When InP (F-43m) at a substitutional Pb doping level of 3.1×10²⁰ cm⁻³ (In-site dopant fraction x = 1.56%) (periodic impurity array (q = 0), undoped r2SCAN+rVV10 latt. params., w/o SOC) is calculated with LAK on r2SCAN geometries (remark: not checked against measurements), the band velocity relative to the undoped band's (corrected for the array's band folding, conduction band, at the level that one electron per dopant would reach) is 0.99, the spectral weight kept by the unfolded band (conduction band, at the level that one electron per dopant would reach) is 91 %, the share of the band on Pb (conduction band, at the level that one electron per dopant would reach) is 0.3 % and the share of the band on the replaced atom before doping (conduction band, at the level that one electron per dopant would reach) is 0.9 %. We ran r2SCAN-D4//ωB97X-D3(BJ) on the product complex of the gas-phase abstraction Ti(CH3)2Cp2 + O → Ti(CH2)(CH3)Cp2 + OH (triplet state) (remark: not checked against measurements) and found that its enthalpy at 298 K relative to the separated reactants is -72.3 kJ/mol. When a surface O atom (bonded to 3 Zn, and to C of the adsorbate; 0.3 Å below the adsorbate-free surface's top heavy atom) beside intact adsorbed HCOOH on ZnO(101̄0) (wurtzite, clean surface) (surface concentration Γ = 0.75 nm⁻²) is calculated with PBEsol ΔSCF on r2SCAN+rVV10 geometries (remark: at best metastable, as a reacted form is lower), the core-level O 1s binding energy (from the vacuum level of the adsorbate-free surface, calibrated to one measured line) is 536.84 eV and the core-level O 1s binding-energy shift (relative to the substrate's own line) is 1.22 eV. We ran DFT (r2SCAN) on cleavage along the (0001) plane of germanium monotelluride (GeTe) in R3m (polar rhombohedral structure, cut between atomic planes 2.24 Å apart, with Ge outermost on one side and Te on the other) and found that its traction (at a rigid opening of 0.15 Å) is 1.27 GPa, its traction (at a rigid opening of 0.3 Å) is 1.95 GPa, its traction (at a rigid opening of 0.45 Å) is 2.38 GPa, its traction (at a rigid opening of 0.6 Å) is 2.63 GPa, its traction (at a rigid opening of 0.66 Å) is 2.57 GPa and its traction (at a rigid opening of 0.8 Å) is 2.59 GPa.